crystal	symmetry	theory	calculated energy band gap [eV]
NaAgCaCl4	Imma, No. 74	HSE06	4.93
C13H18N4S	P-1, No. 2	HSE06	4.71
Ba4SbIBr2	P2/m, No. 10	HSE06	0.00
cesium dithionate (Cs2S2O6)	P63mc, No. 186	r²SCAN	6.11
C8H20N22O6	P-1, No. 2	r2SCAN+rVV10	3.06
RbSrInO3	Cmcm	HSE06	3.55
InTiTaO6	P-31c, No. 163	r²SCAN	3.12
Ra2EuBiO6	C2/m, No. 12	HSE06	3.23
NaBe2GaCl6	C2/c	HSE06	5.32
KLaPaS4	Imma, No. 74	HSE06	1.80
Rb3AlF6	C2/m, No. 12	HSE06	8.52
SrGaAsO	P63mc, No. 186	HSE06	2.15